{"compound": "LaYInAl", "space_group": "No. 44", "method": "r2SCAN", "calculated band gap [eV]": 0.0}
{"compound": "SnPbGe7Si", "space_group": "No. 8", "method": "HSE06", "calculated band gap [eV]": 0.0}